{"compound": "monoclinic LiB₅O₇(OH)₂", "space_group": "P2₁/c", "method": "r²SCAN", "mean Bader atomic volume of lithium [Å3]": 3.3, "mean Bader atomic volume of hydrogen [Å3]": 1.7, "mean Bader atomic volume of boron [Å3]": 1.5, "mean Bader atomic volume of oxygen [Å3]": 17.0}